Simulation summary

Formula	Symmetry	Functional	Result
Ca2MgRh2In3	Cm, monoclinic	r2SCAN meta-GGA	mean Bader effective charge QB of Ca 1.36 e; mean Bader effective charge QB of Mg 1.37 e; mean Bader effective charge QB of Rh -1.66 e; mean Bader effective charge QB of In -0.26 e
YScRhPd	F-43m	r2SCAN meta-GGA	mean Bader effective charge QB of Y 1.64 e; mean Bader effective charge QB of Sc 1.57 e; mean Bader effective charge QB of Rh -1.75 e; mean Bader effective charge QB of Pd -1.46 e
WBe12	I4/mmm, tetragonal	r2SCAN meta-GGA	mean Bader effective charge QB of W -1.80 e; mean Bader effective charge QB of Be 1.16 e
Sc2TiNi2	P4/mbm, tetragonal	r2SCAN meta-GGA	mean Bader effective charge QB of Sc 1.44 e; mean Bader effective charge QB of Ti 0.60 e; mean Bader effective charge QB of Ni -1.75 e
Mg2In2Sn	C2/c, monoclinic	r2SCAN meta-GGA	mean Bader effective charge QB of Mg 1.47 e; mean Bader effective charge QB of In -0.66 e; mean Bader effective charge QB of Sn -1.63 e
Pt6AgZn	P4/mmm	r2SCAN meta-GGA	mean Bader effective charge QB of Pt -0.20 e; mean Bader effective charge QB of Ag 0.35 e; mean Bader effective charge QB of Zn 0.84 e
TaNi2Au	I-4m2, tetragonal	r2SCAN meta-GGA	mean Bader effective charge QB of Ta 1.45 e; mean Bader effective charge QB of Ni -0.24 e; mean Bader effective charge QB of Au -0.97 e
Mg2HfRh3	P-3m1, trigonal	r2SCAN meta-GGA	mean Bader effective charge QB of Mg 1.59 e; mean Bader effective charge QB of Hf 1.65 e; mean Bader effective charge QB of Rh -1.61 e
Fe3Ni2	P4/mmm	r2SCAN meta-GGA	mean Bader effective charge QB of Fe 0.22 e; mean Bader effective charge QB of Ni -0.32 e
ScNbAl2	P4/mmm, tetragonal	r2SCAN meta-GGA	mean Bader effective charge QB of Sc 1.32 e; mean Bader effective charge QB of Nb -0.27 e; mean Bader effective charge QB of Al -0.53 e
LiVOsSi	F-43m, cubic	r2SCAN meta-GGA	mean Bader effective charge QB of Li 0.83 e; mean Bader effective charge QB of V 1.05 e; mean Bader effective charge QB of Os -1.87 e; mean Bader effective charge QB of Si -0.01 e
Mg5Pd2Pt	Pbam, orthorhombic	r2SCAN meta-GGA	mean Bader effective charge QB of Mg 1.54 e; mean Bader effective charge QB of Pd -2.33 e; mean Bader effective charge QB of Pt -3.02 e
InSn2Bi	Pmmn, orthorhombic	r2SCAN+rVV10	mean Bader effective charge QB of In 0.21 e; mean Bader effective charge QB of Sn -0.01 e; mean Bader effective charge QB of Bi -0.19 e
V8Al4CN3	P-3m1, trigonal	r2SCAN meta-GGA	mean Bader effective charge QB of V 0.96 e; mean Bader effective charge QB of Al -0.21 e; mean Bader effective charge QB of C -1.75 e; mean Bader effective charge QB of N -1.70 e
Zn2Ga5	R-3m, rhombohedral	r2SCAN meta-GGA	mean Bader effective charge QB of Zn -0.08 e; mean Bader effective charge QB of Ga 0.03 e
CoPd7	I4/mmm, tetragonal	r2SCAN meta-GGA	mean Bader effective charge QB of Co 0.62 e; mean Bader effective charge QB of Pd -0.09 e
SrPb2Sb2	R-3m	r2SCAN+rVV10	mean Bader effective charge QB of Sr 1.40 e; mean Bader effective charge QB of Pb 0.33 e; mean Bader effective charge QB of Sb -1.03 e
Pt5InSn	P4/mmm, tetragonal	r2SCAN meta-GGA	mean Bader effective charge QB of Pt -0.45 e; mean Bader effective charge QB of In 1.18 e; mean Bader effective charge QB of Sn 1.07 e
FeOF	P21/c, monoclinic	r2SCAN+U	mean Bader effective charge QB of Fe 1.97 e; mean Bader effective charge QB of O -1.18 e; mean Bader effective charge QB of F -0.79 e
K3Ga2(PO4)3	Pna21, orthorhombic	r2SCAN meta-GGA	mean Bader effective charge QB of K 0.89 e; mean Bader effective charge QB of Ga 2.04 e; mean Bader effective charge QB of P 3.87 e; mean Bader effective charge QB of O -1.53 e
Cu2CoSn3S8	R-3m, rhombohedral	r2SCAN meta-GGA	mean Bader effective charge QB of Cu 0.59 e; mean Bader effective charge QB of Co 0.82 e; mean Bader effective charge QB of Sn 1.64 e; mean Bader effective charge QB of S -0.87 e
Nb3C2	R-3c	r2SCAN meta-GGA	mean Bader effective charge QB of Nb 1.27 e; mean Bader effective charge QB of C -1.91 e
CrNiRh6	P4/mmm	r2SCAN meta-GGA	mean Bader effective charge QB of Cr 1.04 e; mean Bader effective charge QB of Ni 0.26 e; mean Bader effective charge QB of Rh -0.22 e
La4Pt3Cu	Pmm2, orthorhombic	r2SCAN meta-GGA	mean Bader effective charge QB of La 1.44 e; mean Bader effective charge QB of Pt -1.60 e; mean Bader effective charge QB of Cu -0.94 e
AmCm3Zr4O14	R-3m, rhombohedral	r2SCAN meta-GGA	mean Bader effective charge QB of Am 2.11 e; average QTAIM charge on Cm 2.16 e; mean Bader effective charge QB of Zr 2.68 e; mean Bader effective charge QB of O -1.38 e
Pd15AuBi4	P4/mmm, tetragonal	r2SCAN meta-GGA	mean Bader effective charge QB of Pd -0.17 e; mean Bader effective charge QB of Au -0.21 e; mean Bader effective charge QB of Bi 0.69 e
Na2SrThBr8	P2/m, monoclinic	r2SCAN+rVV10	mean Bader effective charge QB of Na 0.88 e; mean Bader effective charge QB of Sr 1.60 e; mean Bader effective charge QB of Th 2.47 e; mean Bader effective charge QB of Br -0.73 e
FrPH4	Cmcm, orthorhombic	r2SCAN meta-GGA	mean Bader effective charge QB of Fr 0.83 e; mean Bader effective charge QB of P 0.33 e; mean Bader effective charge QB of H -0.29 e
SrZn2Al5	Immm, orthorhombic	r2SCAN meta-GGA	mean Bader effective charge QB of Sr 1.33 e; mean Bader effective charge QB of Zn -1.55 e; mean Bader effective charge QB of Al 0.35 e
NaEu2AlP3	C2/m, monoclinic	r2SCAN meta-GGA	mean Bader effective charge QB of Na 0.81 e; mean Bader effective charge QB of Eu 1.38 e; mean Bader effective charge QB of Al 2.12 e; mean Bader effective charge QB of P -1.90 e
Pb7Bi4Se13	C2/m, monoclinic	r2SCAN+rVV10	mean Bader effective charge QB of Pb 0.95 e; mean Bader effective charge QB of Bi 1.14 e; mean Bader effective charge QB of Se -0.86 e
Ba2SrMoO6	I4/m, tetragonal	r2SCAN meta-GGA	mean Bader effective charge QB of Ba 1.60 e; mean Bader effective charge QB of Sr 1.58 e; mean Bader effective charge QB of Mo 2.89 e; mean Bader effective charge QB of O -1.28 e